First-principles data

* one Pb atom on free-standing monolayer 1H-MoSe2 with a vacancy of one Mo and all its six Se neighbours: r²SCAN+rVV10 (remark: this method missed its lab check; the empty opening is metastable) energy relative to an adatom on the pristine sheet (at its deepest site) -5.20 eV
* w-GaN with 4.17% As on the anion sublattice, stress-free, Ga48N46As2 cell: r²SCAN+rVV10 (remark: not checked against measurements) electromechanical coupling kt² 1.6 %
* HfO₄Zr (space group Pc), complex formed by a substitutional F impurity at the O site and a substitutional Al impurity at the Zr site, an ordered alloy, in its lowest form at each charge: DFT-HSE06 (remark: the supercell may bias an open shell's anisotropy; not checked against measurements) transition level above the valence band top at a hydrostatic volume change of -1.5% (0/-1) 5.455 eV, transition level above the valence band top at a hydrostatic volume change of +1.5% (0/-1) 5.382 eV, transition level above the valence band top at -2% biaxial strain in the (001) plane (0/-1) 5.440 eV, transition level above the valence band top at +2% biaxial strain in the (001) plane (0/-1) 5.419 eV, transition level above the valence band top at -1% strain under uniaxial stress along [100] (0/-1) 5.376 eV, transition level above the valence band top at +1% strain under uniaxial stress along [100] (0/-1) 5.455 eV
* α-cristobalite SiO₂(101) with 4.9 Q³ silanols/nm², Hf atom (in C8H20HfN2; bonded to 2 N, and to 2 O of the surface) of the adsorbed product of the step O-Hf(NEt2)3* + H → O-Hf(NEt2)2* + HNEt2 (earlier: Hf(NEt2)4 binds at O-H and loses NEt2 as HNEt2), coverage 0.61 per nm²: r²SCAN+rVV10 (remark: the product may have lower forms) shortest bond length Hf-N 2.01 Å, longest bond length Hf-N 2.02 Å, shortest bond length Hf-O (to the surface) 1.97 Å, longest bond length Hf-O (to the surface) 2.48 Å, height above the adsorbate-free surface's top heavy atom 1.3 Å
* the reactant complex of the gas-phase ligand exchange Ti(N(CH3)2)2Cl2 + Al(CH3)3 → Ti(N(CH3)2)2(CH3)Cl + Al(CH3)2Cl, singlet: ωB97X-D3(BJ) entropy at 298 K and 1 bar relative to the separated reactants -221.9 J/(mol K), Ti-Al distance (additional bond between the two reactants) 2.86 Å, Ti-Al Mayer bond order (additional bond between the two reactants) 0.14, N-Al distance (additional bond between the two reactants) 1.95 Å, N-Al Mayer bond order (additional bond between the two reactants) 0.52, total Hirshfeld charge on the first reactant's atoms 0.11 e
* bare C54-phase TiSi₂(001), surface Ti atom (bonded to 8 Si, and to O of the adsorbate; level with the adsorbate-free surface's top heavy atom; one of 2 alike) beside intact adsorbed SO2, coverage 0.64 per nm²: PBEsol ΔSCF on r²SCAN+rVV10 geometries (remark: its lab check passed, but had no case like this; the thin slab distorts; the surface is metastable, as it has a lower form; its calibration, in a metal, may not carry over; at best metastable, as a reacted form is lower) core-level Ti 2p3/2 binding energy (from the Fermi level, calibrated to one measured line) 453.87 eV
* reaction CH3* → CH2* + H* on Ru/Si-terminated CsCl-type RuSi(110) precovered with 8.2 CH3 per nm², 0.97 nm² cell: r²SCAN+rVV10//rev-vdW-DF2 (remark: the same calculation in rev-vdW-DF2 missed its lab check on clean surfaces' barriers; the surface itself rearranges; the layer rearranges into a higher form than its reference, and a lower one may exist) activation barrier from the adsorbed reactant 0.32 eV, reverse activation barrier from the separately adsorbed products 0.33 eV, energy of the transition state less that on the clean surface, both relative to the gas 0.49 eV
* (101̄0)-oriented β-Si₃N₄ covered by NH₂ and NH species at respective areal densities of 4.5 and 4.5 per nm², etch step (*N)3Si(OH) + H2O(g) + H2O(g) → (*N)2Si(OH)2 + *NH + H2O(g) (H2O breaking the Si-N back bond, with a second H2O as the proton's relay), 1.32 nm² cell: r²SCAN+rVV10 (remark: not checked against measurements; a better way to the gas may need less) desorption energy of the gaseous product 0.36 eV
* a-Ga-Zn-O (cation ratio Ga:Zn = 1:1), O atom (neighbours Ga at 1.85 Å (which has 4 O), Zn at 2.03 Å (4 O), Zn at 2.04 Å (4 O), Zn at 2.07 Å (5 O)), defect-free, quenched sample 8: LAK ΔSCF on r²SCAN geometries (remark: not checked against measurements; a learned potential made the glass) core-level O 1s binding-energy shift (relative to its element's mean in the defect-free film) 0.04 eV
* hydrogen-terminated diamond (111) surface with one H on each surface C, band of the symmetric C-H stretch of CH3 bonded to N (6 modes per cell) at the reacting site after the step C-H* + Hf(NMe2)4 → C-Hf(NMe2)3* + HNMe2, 0.9 nm² cell: rev-vdW-DF2 (remark: the product may have lower forms) mean length of the stretching bonds 1.111 Å
* bare Pd(111) substrate, ordered monolayer of the carboxylic acid C11H5F17O2 (R-COOH → RCOO* + ½ H2, R = 1H,1H,2H,2H-perfluorodecyl): rev-vdW-DF2 (remark: not checked against measurements; r2SCAN+rVV10's magnetism here may be an artefact; a small difference, which magnifies errors; at one density or more, without spin, though the layer may be magnetic) reaction energy per added molecule (on going from 2.54 to 3.05 per nm², negative if favourable) -1.1 eV
* reaction ScBr* → Sc* + Br* on Sc/Si-terminated ScSi(010) (axes c < a < b): rev-vdW-DF2 Sc-Br distance in the transition state (breaking bond) 3.69 Å, magnitude of the transition state's imaginary frequency (rigid slab) 41 cm-1, net Bader charge on the adsorbate in the transition state -0.40 e, zero-point correction to the forward barrier -0.01 eV